Simulation summary

Within hybrid DFT (HSE06), Ti4MoPd3 (P4/mmm) is found to have a density of states N(E) averaged over approximately EF ± 0.2 eV of 0.752 states/eV per atom.
Within SevenNet-0 (machine-learned potential), BaMn2Bi2 (P-3m1) (remark: not the ground state) is found to have a V/N of 32.5 Å³ per atom.
Nb2WB6 (R-3m) was studied in hybrid DFT (HSE06) (remark: without LO-TO splitting), where its ω_max(Γ) equals 860 cm-1.
Within DFT (PBEsol), YNiGe (P4/nmm) is found to have a lowest q = 0 optical phonon frequency ν_opt (minus sign if imaginary) of 82.67 cm-1, a ρab (phonon-limited, 300 K) of 69.70 μΩ·cm, a phonon-limited resistivity along the c axis at 300 K of 96.53 μΩ·cm, an electron-phonon coupling constant λ of 0.695 and an electron mean free path at 300 K of 2.463 nm.
WTaTiC3 (P-6) was studied in DFT-LDA, where its density of states N(E) averaged over approximately EF ± 0.2 eV equals 0.939 states/eV per atom.
Within DFT (PBEsol), chalcopyrite AgTlSe2 is found to have a lowest q = 0 optical phonon frequency ν_opt (minus sign if imaginary) of 26.99 cm-1, a direction-averaged lattice contribution to the thermal conductivity at 300 K of 1.650 W/mK, a lattice thermal conductivity κ⊥ (normal to c) at 300 K of 1.650 W/mK, a c-axis κ_lat at 300 K of 1.650 W/mK and a Tr(κL)/3 at 300 K with zero isotopic mass variance of 1.656 W/mK.
Within DFT (r2SCAN), SrTiO3 (Pnma) (fixed CaTiO3 cell) is found to have a mean NN distance of 2.036 Å and an average Sr-site bond length (8 nearest neighbors) of 2.652 Å.
Within DFT-LDA, NbPt (P4/mmm) is found to have a density of states N(E) averaged over approximately EF ± 0.2 eV of 0.566 states/eV per atom and an average band velocity magnitude at EF of 6.419 10⁵ m/s.
Within HSE06+BSE, GaAlB2N4 (R3m) (+2% biaxial strain in the (0001) plane) is found to have a ground-state direct-exciton binding energy of 0.405 eV, an optical gap (lowest bright exciton) of 4.418 eV and a refractive index at 589 nm including excitonic effects of 2.249.
MgCd5HfO8 (Immm) was studied in DFT (r2SCAN) (remark: doubtful), where its mean electronic dielectric constant ε∞ equals 4.584 and its long-wavelength refractive index n∞ averaged over polarisation directions equals 2.141.
Within DFT (r2SCAN), Ca2PdO4 (Cmmm) is found to have a V/N of 14.3 Å³ per atom.
Cu6AsN (Fm-3m) was studied in TPSSh (remark: doubtful: the cell and its end members may not have kept one structure), where its energy of mixing ΔE_mix (reference states: Cu3N and Cu3As, both in space group Pm-3m) equals 20.66 meV/atom.
TaW5 (Cmmm) (-3.6% strain applied along the [001] axis) was studied in DFT (r2SCAN), where its V/N equals 16.0 Å³ per atom.
Within TASK, ScNbO4 (Pnc2) (remark: doubtful) is found to have a directionally averaged hole effective mass (harmonic mean) of 3.314 m₀.
Within AM05, Hf3TiRh4Bi4 (P-43m) is found to have a conduction-band effective mass of 0.33 m₀.
Within SCAN, Mo2GaC (P-6m2) is found to have a V/N of 12.9 Å³ per atom.
Within DFT (r2SCAN), Ti2HfC (P6_3/mmc) is found to have a V/N of 15.3 Å³ per atom.
Within DFT (r2SCAN), AlBAsSb (Pmm2) (+1% (001) biaxial strain) is found to have a density of states N(E) averaged over approximately EF ± 0.2 eV of 0.033 states/eV per atom, a strain energy per atom of 1.858 meV/atom and an average in-plane stress (tensile positive) of 1.432 GPa.
Within DFT (r2SCAN), BeHg3S4 (I-42m) is found to have a lattice parameter a of 5.661 Å, a lattice parameter c of 11.19 Å, a density ρ of 6.845 g/cc and a mean NN distance of 2.290 Å.
CaAg2In (Fm-3m) was studied in hybrid DFT (HSE06), where its formation energy equals -0.31 eV per atom.
Within optPBE-vdW, BaLa2Au (P4mm) is found to have a V/N of 36.2 Å³ per atom.
Hg2ZnSe3 (P3m1) was studied in HSEsol, where its V/N equals 26.2 Å³ per atom.
Rb2VCl3F (Immm) (+1.6% strain applied along the [001] axis) was studied in r²SCAN+D3(BJ) (remark: not the ground state), where its net spin moment equals 0.43 μ_B/atom.
Sr2AlAsO6 (Fm-3m) (+2% strain applied along the [111] axis) was studied in r²SCAN+D3(BJ)-ATM, where its strain energy per atom equals 5.165 meV/atom and its σ (uniaxial, tension positive) equals 7.664 GPa.